1. tetragonal In3Ti12Zn (P4/mmm, #123): DFT (r2SCAN) Ti 3d projected DOS at the Fermi level (states/eV per Ti atom) 0.70, Zn 3d projected DOS at the Fermi level (states/eV per Zn atom) 0.020, In 5s projected DOS at the Fermi level (states/eV per In atom) 0.016, In 5p projected DOS at the Fermi level (states/eV per In atom) 0.19
2. Gd3Pt2Si4 (C2/m): DFT (r2SCAN) Gd 5d projected DOS at the Fermi level (states/eV per Gd atom) 0.57, Gd 4f projected DOS at the Fermi level (states/eV per Gd atom) 0.032, Pt 5d projected DOS at the Fermi level (states/eV per Pt atom) 0.22, Si 3p projected DOS at the Fermi level (states/eV per Si atom) 0.26